Computed values

Formula & Symmetry & Method & Remark & Energy of formation [eV per atom] \\
\hline
RbLi3Ga4H4 & Pm & DFT-LDA & doubtful: it includes the strain energy of another functional's geometry & -0.22 \\
BAl$_6$As$_6$Sb & R3m & MACE-MPA-0 (machine-learned potential) & - & -0.24 \\
Ba2PdTe & R-3m & r²SCAN & - & -1.24 \\
La$_3$O & P6$_3$22 & r²SCAN & - & -1.46 \\
InAl$_3$P$_2$As$_2$ & R3m & HSE & doubtful: it includes the strain energy of another functional's geometry & -0.58 \\
Zr$_3$GeAs & Cmcm & DFT-LDA & doubtful: it includes the strain energy of another functional's geometry & -0.82 \\
Pb$_5$SnZnTe$_7$ & R3m & OFR2 & doubtful: it includes the strain energy of another functional's geometry & -0.37 \\
Sc$_4$Rh$_8$Zn$_2$InGa & I4/mmm & r²SCAN & - & -0.90 \\